First-principles data

cubic Mg7Ta (Fm-3m)
functional: DFT-PBE
ΔHf: 0.17 eV per atom

monoclinic Sn4SSe3 (Pm)
functional: DFT (LDA)
ΔHf: -0.41 eV per atom